[DFT-PBE] ordered Hf0.5Zr0.5TaSi2 in Pmm2: average DOS within approximately ±0.4 eV of the Fermi level = 0.493 states/eV per atom
[DFT-PBEsol] RuIrBr6 in P-31m, S-for-Br substitution, 1-in-18 replacement: average DOS within approximately ±0.4 eV of the Fermi level = 0.498 states/eV per atom
[SCAN] Pt3PdGe2Si2 in Pm, Ga-for-Ge substitution (site 2 of 2), x_Ga = 12.5%: average DOS within approximately ±0.4 eV of the Fermi level = 0.239 states/eV per atom
[r2SCAN+rVV10] TiAlO3 in R3c: average DOS within approximately ±0.4 eV of the Fermi level = 0.477 states/eV per atom, spin polarisation near the Fermi level = 99.85 %, maximum spin magnetic moment on a single atom = 0.901 μB
[DFT-PBEsol] HfWN2 in P-6m2, Cr substituting for W, 1 in 9: average DOS within approximately ±0.4 eV of the Fermi level = 0.239 states/eV per atom, spin polarisation near the Fermi level = 20.34 %, M_tot per cell = 0.778 μB, maximum spin magnetic moment on a single atom = 0.632 μB
[DFT-r2SCAN] nickel diantimonide in Pnnm, neutral Sb interstitial, supercell of 24 atoms: average DOS within approximately ±0.4 eV of the Fermi level = 0.419 states/eV per atom
[DFT-r2SCAN] Fe3Cu in Pm-3m: average DOS within approximately ±0.4 eV of the Fermi level = 0.771 states/eV per atom, spin polarisation near the Fermi level = -63.34 %, maximum spin magnetic moment on a single atom = 2.718 μB
[WC] LaRhGe3 in I4mm: average DOS within approximately ±0.4 eV of the Fermi level = 0.324 states/eV per atom
[optB88-vdW] TaWMoS6 in Cm, neutral W-on-S antisite defect (site 5 of 6), supercell of 27 atoms: average DOS within approximately ±0.4 eV of the Fermi level = 0.203 states/eV per atom
[PW91] ZrTi2C in P63/mmc: average DOS within approximately ±0.4 eV of the Fermi level = 0.828 states/eV per atom
[WC] Cu3Sn in P63/mmc: average DOS within approximately ±0.4 eV of the Fermi level = 0.263 states/eV per atom
[BLYP] β-tin Si in I41/amd, (001) surface, 7.9 Å film: average DOS within approximately ±0.4 eV of the Fermi level = 0.409 states/eV per atom